TiRu$_{3}$Al$_{6}$ [Amm2] by DFT-r2SCAN => density of states N(E) averaged over approximately E$_{F}$ ± 0.2 eV 0.343 states/eV per atom